HISS gives V_O near the interfaces of SiO₂ on polar-terminated Al₀.₂₅Ga₀.₇₅N (4.1 Å from the N-face Al₀.₂₅Ga₀.₇₅N (0001̄) interface (interface 2) into the amorphous SiO₂, bonded to 2 Si) (remark: one site in one model; the same calculation in HSE06 missed its lab check) a (+2/0) charge transition level above the VBM of Al₀.₂₅Ga₀.₇₅N of 1.58 eV.
HSE06 hybrid DFT gives a •N≡Si2Ga center near the Si₃N₄ interface with polar Al₀.₂₅Ga₀.₇₅N surfaces (1.3 Å into amorphous Si₃N₄ from interface 1 (metal-polar Al₀.₂₅Ga₀.₇₅N(0001)/Si₃N₄)) (remark: one site in one model; the carrier is trapped on other atoms nearby; this method missed its lab check) a (0/-1) charge transition level above the VBM of Al₀.₂₅Ga₀.₇₅N of 1.27 eV.
TASK predicts that an N vacancy with added F near the interface of Al2O3 on Al0.25Ga0.75N(0001) (4.0 Å into the Al0.25Ga0.75N from interface 1, the Ga face, (0001), of Al0.25Ga0.75N against Al2O3) (remark: one site in one model; a metastable level in HSE06; the same calculation in HSE06 missed its lab check) has a (+2/+1) charge transition level above the VBM of Al₀.₂₅Ga₀.₇₅N of 2.62 eV and a (+1/0) charge transition level above the VBM of Al₀.₂₅Ga₀.₇₅N of 1.87 eV.